| formula | space group | functional | remark | result |
|---|---|---|---|---|
| Tl2CeNp2S6 | C2/m | r²SCAN+rVV10 | - | opposite-spin valence band edge below the VBM 1.05 eV; width of the fully spin-polarized energy window above the CBM 0.78 eV |
| ScPd5Si | P4/mmm, tetragonal | r²SCAN | metallic, and in good metals electrons carry most of the heat | electronic thermal conductivity from the Wiedemann–Franz law at room temperature 110 W/m-K; B/G 2.44; longitudinal sound velocity 5.32 km s⁻¹; transverse acoustic velocity 2.74 km s⁻¹; average speed of sound 3.06 km s⁻¹; Debye characteristic temperature 366 K; minimal lattice thermal conductivity (k_min) 0.97 W/m-K |
| K3Os(SO2)(CN)4·H2O | P-1, triclinic | r²SCAN+rVV10 shifted to the HSE06 gap | - | principal refractive index at 589 nm (15° from b) 1.81; n(589 nm) at 19° from c 1.87; refractive index at 589 nm for light polarized at 44° to a 1.93 |
| Ca4RuAg | C2/c, monoclinic | r²SCAN | - | reflectivity (450 nm) 52 %; reflectivity (550 nm) 58 %; reflectivity (633 nm) 63 %; reflectivity (650 nm) 63 % |
| C4H18B10N2 | C2/c, monoclinic | r²SCAN+rVV10 | - | single-crystal elastic constant C11 27.2 GPa; single-crystal elastic constant C12 10.4 GPa; single-crystal elastic constant C13 10.0 GPa; single-crystal elastic constant C22 17.4 GPa; single-crystal elastic constant C23 6.9 GPa; single-crystal elastic constant C33 29.5 GPa |
| ScNi2P2 | I4/mmm, tetragonal | r²SCAN | - | ε2 at 3 eV excluding the intraband (Drude) term 12; ε2 at 5 eV excluding the intraband (Drude) term 7.7 |
| Ca8Rh2Pt | Cm, monoclinic | r²SCAN | - | Rh 4d orbital occupancy per atom 9.1; centroid of the occupied Rh 4d PDOS (EF = 0) -1.78 eV; Pt 5d orbital occupancy per atom 9.6; centroid of the occupied Pt 5d PDOS (EF = 0) -3.05 eV |
| UCr2Si2 | I4/mmm, tetragonal | r²SCAN | - | volume-normalized absorption cross section of a small nanosphere in water (400–700 nm) 13 μm²/μm³; volume-normalized absorption cross section of a small nanosphere in water (700–1350 nm) 4.1 μm²/μm³ |